| Compound | Space group | Functional | Result |
|---|---|---|---|
| orthorhombic Pt2Cu3Zn3 | Pmmm | DFT (r2SCAN) | mean Bader charge (Pt) -0.88 e; mean Bader charge (Cu) 0.13 e; mean Bader charge (Zn) 0.45 e |
| FeIr5 | Amm2 | DFT (r2SCAN) | mean Bader charge (Fe) 0.80 e; mean Bader charge (Ir) -0.16 e |
| trigonal Cs3GdV2O8 | P-3m1 | DFT (r2SCAN) | mean Bader charge (Cs) 0.87 e; mean Bader charge (Gd) 2.23 e; mean Bader charge (V) 2.23 e; mean Bader charge (O) -1.16 e |
| Ba3Ag2Ge2 | C2/m | DFT (r2SCAN) | mean Bader charge (Ba) 1.21 e; mean Bader charge (Ag) -0.65 e; mean Bader charge (Ge) -1.17 e |
| trigonal TiNi2P2 | P-3m1 | DFT (r2SCAN) | mean Bader charge (Ti) 1.53 e; mean Bader charge (Ni) 0.12 e; mean Bader charge (P) -0.89 e |
| hexagonal HfFe3B2 | P6/mmm | DFT (r2SCAN) | mean Bader charge (Hf) 1.77 e; mean Bader charge (Fe) -0.07 e; mean Bader charge (B) -0.78 e |
| monoclinic Ag3SbI2Cl6 | C2/m | r²SCAN+rVV10 | mean Bader charge (Ag) 0.51 e; mean Bader charge (Sb) 2.22 e; mean Bader charge (I) -0.30 e; mean Bader charge (Cl) -0.53 e |
| hexagonal MnAl6Si2 | P-62m | DFT (r2SCAN) | mean Bader charge (Mn) -3.33 e; mean Bader charge (Al) 1.38 e; mean Bader charge (Si) -2.48 e |